Calculated properties

A C atom (in C8H20HfN2; bonded to 3 H and C; one of 4 alike) of the adsorbed product of the step O-H* + O-Hf(NEt2)3* → (O)2Hf(NEt2)2* + HNEt2 (earlier: Hf(NEt2)4 binds at O-H and loses NEt2 as HNEt2) on amorphous SiO2 surface at a coverage of 4.1 OH per nm² (coverage = 0.69/nm2) was studied in PBEsol ΔSCF on r2SCAN+rVV10 geometries (remark: not checked against measurements; one small patch, and a learned potential made the glass; the surface is metastable, as it has a lower form; the product may have lower forms), where its core-level C 1s binding-energy shift (relative to C bonded to 3 H and C in gaseous Hf(NEt2)4) equals -0.37 eV.